Calculated properties

4H-SiC, Be-for-Si substitution complexed with a S-for-C substitution, 4H polytype, charge +1, spin 1/2, on the hexagonal site of Si and the quasi-cubic site of C, about C1 symmetry, nucleus: C with 3 Si at 1.87 Å and 1 Be at 2.08 Å, with the most spin
functional: r²SCAN on HSE06 geometries
net unpaired spin inside the atomic Voronoi polyhedron: 0.390 electrons